InGaZnO4 (amorphous, low density, 5.53 g/cm³), O atom (bonded to 2 In and 1 Zn at 1.92 to 2.08 Å), defect-free, quenched sample 4 | LAK on r2SCAN geometries (remark: such values missed their lab check; a learned potential made the glass) | ¹⁷O NMR quadrupolar coupling parameter C_Q -4.19 MHz